First-principles data

According to MN15, gamma-magnesium orthogermanate has a computed electronic band gap of 7.4 eV. Experimentally, Mg2GeO4 (spinel, Fd-3m) has an optical gap of 5.1 eV (film, spectroscopic ellipsometry).